First-principles data

| formula | system | functional | remark | specific resistance for spin-up electrons [fΩ m²] | specific resistance, ↓ spin channel only [fΩ m²] |
|---|---|---|---|---|---|
| Mn at the interface of a Σ13 (320)[001] symmetric tilt bicrystal of fcc Cu | substituting for Cu, 4.34 solute atoms per nm² | PBEsol + Landauer transport | the same calculation in r2SCAN missed its lab check on pure metals' clean boundaries; what a magnetic solute adds depends strongly on the functional; may not be converged | 0.292 | 0.849 |
| Mn at the (10-12)[1-210] symmetric tilt grain boundary in hcp Ru | substituting for Ru, 2.92 solute atoms per nm² | LDA + Landauer transport | the same calculation in r2SCAN missed its lab check on pure metals' clean boundaries; what a magnetic solute adds depends strongly on the functional; the functionals differ on the solute's moment; may not be converged; its magnetic state is unsure | 1.03 | 1.03 |
| the Σ37 (610)[001] symmetric tilt grain boundary in CsCl-type RuAl | - | PBEsol + Landauer transport | the same calculation in r2SCAN missed its lab check on pure metals' clean boundaries; its magnetic state is unsure | 1.16 | 1.16 |
| Σ5 (310)[001] symmetric tilt GB in CsCl-type NiAl with Co on Al sites | 3.86 solute atoms per nm² | LDA + Landauer transport | the same calculation in r2SCAN missed its lab check on pure metals' clean boundaries; the functionals differ widely on the added resistance; what a magnetic solute adds depends strongly on the functional; may not be converged | 1.15 | 1.59 |
| Co in fcc Rh (at the Σ5 (001) twist GB) | substituting for Rh, 2.77 solute atoms per nm² | PBEsol + Landauer transport | the same calculation in r2SCAN missed its lab check on pure metals' clean boundaries; what a magnetic solute adds depends strongly on the functional; may not be converged | 0.998 | 0.891 |